DFT results

| Crystal | Symmetry | Method | Optical dielectric constant calculated with r2SCAN |
|---|---|---|---|
| BaSeO4 (barium selenate) | I41/a, tetragonal | DFT (r2SCAN) | 2.97 |
| Cu3NbSe4 (copper niobium selenide) | I-42m, tetragonal | DFT (r2SCAN) | 15.42 |